First-principles data

| crystal | space group | functional | result |
|---|---|---|---|
| Cu₂RuO₅ | No. 99 | r²SCAN+rVV10 | exfoliation energy 9.4 meV/Å²; exfoliation energy 34 meV/atom; exfoliation energy from a better stacking 11.6 meV/Å²; layer step in vacuum level 0.87 eV |
| RhGe2Te2Se2 | C2/m | r²SCAN+rVV10 | exfoliation energy 30.0 meV/Å²; exfoliation energy 93 meV/atom; layer states at Fermi level 0.55 per eV per atom; layer work function 5.65 eV; layer thickness between outermost nuclei 6.43 Å |
| Zn₂P₂Se₆ | No. 148 | r²SCAN+rVV10 | exfoliation energy 17.1 meV/Å²; exfoliation energy 58 meV/atom; layer ionisation energy 5.80 eV; layer electron affinity 3.91 eV |
| C14H12F2MgO6 | P21/c | r²SCAN+rVV10 | exfoliation energy 12.7 meV/Å²; exfoliation energy 9 meV/atom; layer ionisation energy 6.82 eV; layer electron affinity 2.87 eV; layer thickness between outermost nuclei 14.37 Å |
| VS₂ | No. 166 | r²SCAN+rVV10 | exfoliation energy 21.4 meV/Å²; exfoliation energy 65 meV/atom; exfoliation energy from a better stacking 23.8 meV/Å²; layer ionisation energy 5.72 eV |
| Nb2NiSe4S2 | C2/m | r²SCAN+rVV10 | exfoliation energy 21.0 meV/Å²; exfoliation energy 71 meV/atom; layer states at Fermi level 0.22 per eV per atom; layer band overlap 0.62 eV; layer work function 5.36 eV |
| La6C2N | C2/m | r²SCAN+rVV10 | exfoliation energy 74.5 meV/Å²; exfoliation energy 296 meV/atom; layer states at Fermi level 0.50 per eV per atom; layer work function 3.59 eV; layer thickness between outermost nuclei 2.88 Å |
| BiSb₂As | No. 160 | r²SCAN+rVV10 | exfoliation energy 25.6 meV/Å²; exfoliation energy 95 meV/atom; exfoliation energy from a better stacking 28.0 meV/Å²; layer step in vacuum level 0.58 eV |
| SiAs | No. 36 | r²SCAN+rVV10 | exfoliation energy 16.6 meV/Å²; exfoliation energy 54 meV/atom; layer ionisation energy 5.72 eV; layer electron affinity 3.70 eV |
| HAs2PO6 | P21/c | r²SCAN+rVV10 | exfoliation energy 13.7 meV/Å²; exfoliation energy 32 meV/atom; layer ionisation energy 7.29 eV; layer electron affinity 2.14 eV |
| Co₃PdTe₈ | No. 12 | r²SCAN+rVV10 | exfoliation energy 37.6 meV/Å²; exfoliation energy 159 meV/atom; exfoliation energy from a better stacking 37.9 meV/Å²; layer states at Fermi level 0.54 per eV per atom; layer work function 5.18 eV |
| C₈H₆CuN₃ | No. 14 | r²SCAN+rVV10 | exfoliation energy 21.2 meV/Å²; exfoliation energy 32 meV/atom; layer ionisation energy 4.14 eV; layer electron affinity 2.61 eV |
| Ba₃Sr₂Mg₂Au₄ | No. 164 | r²SCAN+rVV10 | exfoliation energy 36.9 meV/Å²; exfoliation energy 65 meV/atom; layer states at Fermi level 0.69 per eV per atom; layer work function 2.73 eV; layer thickness between outermost nuclei 16.50 Å |
| CuHfSnS₃ | No. 51 | r²SCAN+rVV10 | exfoliation energy 35.8 meV/Å²; exfoliation energy 102 meV/atom; layer states at Fermi level 0.22 per eV per atom; layer work function 3.78 eV; layer thickness between outermost nuclei 6.99 Å |
| NbS₂ | No. 166 | r²SCAN+rVV10 | exfoliation energy 21.7 meV/Å²; exfoliation energy 71 meV/atom; exfoliation energy from a better stacking 24.0 meV/Å²; layer states at Fermi level 0.64 per eV per atom; layer work function 5.45 eV |
| CaMgCl4 | P2/m | r²SCAN+rVV10 | exfoliation energy 10.1 meV/Å²; exfoliation energy 43 meV/atom; exfoliation energy from a better stacking 10.7 meV/Å²; layer ionisation energy 8.62 eV; layer electron affinity 2.38 eV |